* amorphous InGaZnO4, Zn atom (bonded to 4 O; 3.81 Å from the defect) at interstitial H (charge -1; as H on metal; nearest metals Zn at 1.7 Å, Zn at 1.7 Å, Ga at 2.8 Å, Zn at 3.4 Å and Ga at 3.5 Å): r2SCAN (remark: such values missed their lab check; a learned potential made the glass; usually not the lowest form at this charge; includes a lasting rearrangement of the glass) quadrupole coupling C_Q of ⁶⁷Zn -17.6 MHz, field-gradient asymmetry η 0.44